* Ba3 S1 Se2 [Immm, #71], evaluated at temperature T = 600 K: r2SCAN+rVV10 100 × F_cubic/F_harmonic at classical thermal displacements 26, Γ_4ph as a percentage of Γ_total for heat-carrying phonons 16, wave-like tunneling share of κ_L in percent 7
* CaMg2Ti2O7 [Cmc21], at 300 K: r2SCAN meta-GGA 100 × F_cubic/F_harmonic at classical thermal displacements 14, Γ_4ph as a percentage of Γ_total for heat-carrying phonons 9, wave-like tunneling share of κ_L in percent 26
* Mg1 Mo1 O6 Ra2 [Fm-3m, #225], evaluated at temperature T = 300 K: r2SCAN meta-GGA 100 × F_cubic/F_harmonic at classical thermal displacements 15, Γ_4ph as a percentage of Γ_total for heat-carrying phonons 5, wave-like tunneling share of κ_L in percent 5
* Cd1 S1 [Pmmn, #59], evaluated at temperature T = 300 K: r2SCAN+rVV10 100 × F_cubic/F_harmonic at classical thermal displacements 24, Γ_4ph as a percentage of Γ_total for heat-carrying phonons 23, wave-like tunneling share of κ_L in percent 5